Computed values

harmonic transition-state theory on optB88-vdW//rev-vdW-DF2 run on reaction NH₂* + O* → NH* + OH* on the Ir(211) surface (remark: the same calculation in rev-vdW-DF2 missed its lab check on barriers; the barrier may be too low, as DFT didn't follow the whole path; a much lower path may exist) finished: log10(k_f/s⁻¹) at 200 °C, per site at unit coverages = -5.6, log10(k_f/s⁻¹) at 300 °C, per site at unit coverages = -2.5, log10(k_f/s⁻¹) at 400 °C, per site at unit coverages = -0.2, base-10 logarithm of the per-site reverse rate constant in s⁻¹ at 300 °C and unit coverages = 0.3
harmonic transition-state theory on r2SCAN+rVV10//rev-vdW-DF2 run on the reaction cyclo[C(CH2CH3)CH2CHCHCHCH]* → PhEt* + H* on Mo(110), PhEt: ethylbenzene (remark: the same calculation in rev-vdW-DF2 missed its lab check on barriers) finished: log10 of the rate constant of the forward reaction in s⁻¹ at 200 °C = 13.0, log10 of the rate constant of the forward reaction in s⁻¹ at 300 °C = 13.1, log10 of the rate constant of the forward reaction in s⁻¹ at 400 °C = 13.1, base-10 logarithm of the per-site reverse rate constant in s⁻¹ at 300 °C and unit coverages = 3.4
harmonic transition-state theory on optB88-vdW//rev-vdW-DF2 run on dissociation of adsorbed Ta(CH₃O)₃(NH) to adsorbed Ta(CH₃O)₂(NH) and CH₃O on N-terminated ε-TaN(10-11) (remark: the same calculation in rev-vdW-DF2 missed its lab check on barriers) finished: log10 of the rate constant of the forward reaction in s⁻¹ at 200 °C = 8.2, log10 of the rate constant of the forward reaction in s⁻¹ at 300 °C = 9.2, log10 of the rate constant of the forward reaction in s⁻¹ at 400 °C = 9.9, base-10 logarithm of the per-site reverse rate constant in s⁻¹ at 300 °C and unit coverages = 0.5
harmonic transition-state theory on r2SCAN+rVV10//rev-vdW-DF2 run on MoI₂_ads → MoI_ads + I_ads on silicon-terminated tetragonal MoSi₂(112) (remark: the same calculation in rev-vdW-DF2 missed its lab check on barriers) finished: log10 of the rate constant of the forward reaction in s⁻¹ at 200 °C = 7.6, log10 of the rate constant of the forward reaction in s⁻¹ at 300 °C = 8.4, log10 of the rate constant of the forward reaction in s⁻¹ at 400 °C = 9.0, base-10 logarithm of the per-site reverse rate constant in s⁻¹ at 300 °C and unit coverages = 10.3
harmonic transition-state theory on r2SCAN+rVV10//rev-vdW-DF2 run on the reaction CHCC(CH)CHC* → CHCCHC* + CHC* on Ru(10-15) (remark: the same calculation in rev-vdW-DF2 missed its lab check on barriers) finished: log10 of the rate constant of the forward reaction in s⁻¹ at 200 °C = 9.4, log10 of the rate constant of the forward reaction in s⁻¹ at 300 °C = 10.1, log10 of the rate constant of the forward reaction in s⁻¹ at 400 °C = 10.6, base-10 logarithm of the per-site reverse rate constant in s⁻¹ at 300 °C and unit coverages = 0.3
harmonic transition-state theory on RPBE//rev-vdW-DF2 run on reaction cyclo[CCCHCHCHCH]* → CHCHCHCHCC* on Mo/N-terminated β-Mo2N(001) finished: log10 of the rate constant of the forward reaction in s⁻¹ at 200 °C = -0.9, log10 of the rate constant of the forward reaction in s⁻¹ at 300 °C = 1.6, log10 of the rate constant of the forward reaction in s⁻¹ at 400 °C = 3.3, log10 of the reverse rate constant in s⁻¹ at 300 °C = 6.1
harmonic transition-state theory on rev-vdW-DF2 run on the reaction NH3* + O* → NH2* + OH* on Cu(111) (remark: this method missed its lab check on barriers; a lower minimum lies just before the saddle) finished: log10(k_f/s⁻¹) at 200 °C, per site at unit coverages = 8.2, log10(k_f/s⁻¹) at 300 °C, per site at unit coverages = 9.1, log10(k_f/s⁻¹) at 400 °C, per site at unit coverages = 9.7
harmonic transition-state theory on r2SCAN+rVV10//rev-vdW-DF2 run on reaction Rh(acac)3* → Rh(CH3C(O)CHC(CH2)O)(acac)2* + H* on Rh(111) precovered with 5.1 H per nm², 1.57 nm² cell, acac: acetylacetonate (remark: the same calculation in rev-vdW-DF2 missed its lab check on clean surfaces' barriers; the slab's lower magnetic state isn't used; may be too fast, as any rise to the separated fragments isn't counted) finished: log10 of the rate constant of the forward reaction in s⁻¹ at 200 °C = 9.8, log10 of the rate constant of the forward reaction in s⁻¹ at 300 °C = 10.3, log10 of the rate constant of the forward reaction in s⁻¹ at 400 °C = 10.6
harmonic transition-state theory on r2SCAN+rVV10//rev-vdW-DF2 run on Al(CH₃CH(CH₂)CH₃)2* → Al(CH₃CH(CH₂)CH₃)* + CH₃CH(CH₂)CH₃* on the Al/Ni-terminated NiAl(110) surface (remark: the same calculation in rev-vdW-DF2 missed its lab check on barriers; the saddle has no imaginary mode on a rigid slab) finished: log10 of the rate constant of the forward reaction in s⁻¹ at 200 °C = 7.7, log10 of the rate constant of the forward reaction in s⁻¹ at 300 °C = 8.4, log10 of the rate constant of the forward reaction in s⁻¹ at 400 °C = 8.9, base-10 logarithm of the per-site reverse rate constant in s⁻¹ at 300 °C and unit coverages = 10.7
harmonic transition-state theory on optB88-vdW//rev-vdW-DF2 run on Al(CH₃CH(CH₃)O)I* → Al(CH₃CH(CH₃)O)* + I* on the Al-terminated γ-TiAl(110) surface (remark: the same calculation in rev-vdW-DF2 missed its lab check on barriers) finished: log10 of the rate constant of the forward reaction in s⁻¹ at 200 °C = 5.4, log10 of the rate constant of the forward reaction in s⁻¹ at 300 °C = 6.7, log10 of the rate constant of the forward reaction in s⁻¹ at 400 °C = 7.6, base-10 logarithm of the per-site reverse rate constant in s⁻¹ at 300 °C and unit coverages = 12.1
harmonic transition-state theory on rev-vdW-DF2 run on the reaction Al(CH3CH(CH2)CH3)2(Cp)* → Al(CH3CH(CH2)CH3)2* + (Cp)* on Al-terminated RuAl(100) (remark: this method missed its lab check on barriers; no saddle, and the path may rise further) finished: log10 of the rate constant of the forward reaction in s⁻¹ at 200 °C = 11.3, log10 of the rate constant of the forward reaction in s⁻¹ at 300 °C = 11.5, log10 of the rate constant of the forward reaction in s⁻¹ at 400 °C = 11.6, base-10 logarithm of the per-site reverse rate constant in s⁻¹ at 300 °C and unit coverages = 10.3, log₁₀ of the surface reaction probability per collision from the gas phase at 300 °C = 0.0
harmonic transition-state theory on rev-vdW-DF2 run on CH₂CH_ads → CH₂C_ads + H_ads on silicon-terminated tetragonal WSi₂(112) (remark: this method missed its lab check on barriers; the barrier may be too low, as DFT didn't follow the whole path) finished: log10 of the rate constant of the forward reaction in s⁻¹ at 200 °C = 4.0, log10 of the rate constant of the forward reaction in s⁻¹ at 300 °C = 5.7, log10 of the rate constant of the forward reaction in s⁻¹ at 400 °C = 6.8
harmonic transition-state theory on RPBE//rev-vdW-DF2 run on dissociation of adsorbed SiClF₃ into SiF₃* and Cl* on Si-terminated Mo₃Si(110) (remark: the reactant is unbound in this method, so this means little) finished: log10 of the rate constant of the forward reaction in s⁻¹ at 200 °C = 4.3, log10 of the rate constant of the forward reaction in s⁻¹ at 300 °C = 5.6, log10 of the rate constant of the forward reaction in s⁻¹ at 400 °C = 6.5
harmonic transition-state theory on rev-vdW-DF2 run on elementary step cyclo[CH₂CH₂CH₂CH₂CH]* ⟶ cyclo[CH₂CH₂CH₂CHCH]* + H* on the Si-terminated (111) facet of TiSi₂ in the C54 structure (remark: this method missed its lab check on barriers) finished: log10 of the rate constant of the forward reaction in s⁻¹ at 200 °C = 1.7, log10 of the rate constant of the forward reaction in s⁻¹ at 300 °C = 3.7, log10 of the rate constant of the forward reaction in s⁻¹ at 400 °C = 5.1, base-10 logarithm of the per-site reverse rate constant in s⁻¹ at 300 °C and unit coverages = 6.7
harmonic transition-state theory on optB88-vdW//rev-vdW-DF2 run on the reaction NH* → H* + N* on Al-terminated Al3Ti(110) (remark: the same calculation in rev-vdW-DF2 missed its lab check on barriers) finished: log10 of the rate constant of the forward reaction in s⁻¹ at 200 °C = 0.7, log10 of the rate constant of the forward reaction in s⁻¹ at 300 °C = 2.9, log10 of the rate constant of the forward reaction in s⁻¹ at 400 °C = 4.5, base-10 logarithm of the per-site reverse rate constant in s⁻¹ at 300 °C and unit coverages = 5.4
harmonic transition-state theory on r2SCAN+rVV10//rev-vdW-DF2 run on SiH₂SiH₂* → 2 SiH₂* on Si-terminated NiSi₂(111) (remark: the same calculation in rev-vdW-DF2 missed its lab check on barriers) finished: log10 of the rate constant of the forward reaction in s⁻¹ at 200 °C = -0.5, log10 of the rate constant of the forward reaction in s⁻¹ at 300 °C = 1.8, log10 of the rate constant of the forward reaction in s⁻¹ at 400 °C = 3.4, base-10 logarithm of the per-site reverse rate constant in s⁻¹ at 300 °C and unit coverages = 5.5
harmonic transition-state theory on rev-vdW-DF2 run on surface reaction CH₂NC_ads → CH₂_ads + CN_ads at the Al/Rh-terminated (110) surface of RhAl (remark: this method missed its lab check on barriers) finished: log10 of the rate constant of the forward reaction in s⁻¹ at 200 °C = 6.7, log10 of the rate constant of the forward reaction in s⁻¹ at 300 °C = 7.9, log10 of the rate constant of the forward reaction in s⁻¹ at 400 °C = 8.7, base-10 logarithm of the per-site reverse rate constant in s⁻¹ at 300 °C and unit coverages = 6.2
harmonic transition-state theory on RPBE//rev-vdW-DF2 run on the reaction AlH(CH3)2I* → AlH(CH3)2* + I* on Al-terminated Al3Ta(110) (remark: the barrier may be too low, as DFT didn't follow the whole path) finished: log10 of the rate constant of the forward reaction in s⁻¹ at 200 °C = 4.4, log10 of the rate constant of the forward reaction in s⁻¹ at 300 °C = 5.7, log10 of the rate constant of the forward reaction in s⁻¹ at 400 °C = 6.6, base-10 logarithm of the per-site reverse rate constant in s⁻¹ at 300 °C and unit coverages = 4.7
harmonic transition-state theory on RPBE//rev-vdW-DF2 run on surface reaction Al(CH₂CHCH₂)I_ads → AlI_ads + CH₂CHCH₂_ads at the Al/Co-terminated (110) surface of CoAl (remark: an earlier saddle may be higher) finished: log10 of the rate constant of the forward reaction in s⁻¹ at 200 °C = 11.9, log10 of the rate constant of the forward reaction in s⁻¹ at 300 °C = 12.1, log10 of the rate constant of the forward reaction in s⁻¹ at 400 °C = 12.3, base-10 logarithm of the per-site reverse rate constant in s⁻¹ at 300 °C and unit coverages = 8.3